{"formula": "cubic SrTiO3 (Pm-3m) with Hf on 3.7% of the Ti sites (6.2×10²⁰ cm⁻³)", "case": "periodic array of neutral dopants, at the undoped r2SCAN lattice, site symmetry m-3m", "xc": "r²SCAN", "remark": "not checked against measurements; forms that distort the whole host were lower", "average first-shell distance around hafnium [Å]": 2.021, "off-site displacement of the hafnium atom [Å]": 0.00, "average first-nearest-neighbor (1NN) distance at the host site prior to substitution [Å]": 1.953}